We ran DD-RSH-CAM on Cu on Mg's site in MgZnO2 (Pmc21) (an ordered alloy) and found that its Cu–O nearest-neighbour bond length for charge +3 is 1.81 Å, its off-centre displacement of the Cu atom at charge +3 is 0.81 Å, its Cu–O nearest-neighbour bond length for charge +1 is 1.85 Å, its off-centre displacement of the Cu atom at charge +1 is 0.03 Å, its Cu–O nearest-neighbour bond length for charge 0 is 1.90 Å and its off-centre displacement of the Cu atom at charge 0 is 0.05 Å.